First-principles data

Formula & Symmetry & Method & Bulk modulus [GPa] \\
\hline
GeSi2As3 & C2/m & r2SCAN+rVV10 & 33 \\
Ra3Pd2S & Cmmm & r2SCAN & 31 \\
TiZnGe & P4/nmm & r2SCAN & 112 \\
SnSb2 & Cmmm & r2SCAN+rVV10 & 60 \\
V3Ru3Os2CuGe & R3m & r2SCAN & 280 \\
Cu2ScGaO4 & P-3m1 & r2SCAN+U & 156 \\
KGeNbO5 & Pna21 & r2SCAN & 64 \\
Cs2Cu2Mo3O12 & P2_12_12_1 & r2SCAN+U & 33 \\
Ti5V2O13 & P-1 & r2SCAN+U & 213 \\
Al12W5N13 & I-4m2 & r2SCAN & 231 \\
FeAl2(PO4)3 & P-1 & r2SCAN+U & 129 \\
MgSc3N4 & Pm-3m & PBEsol & 194 \\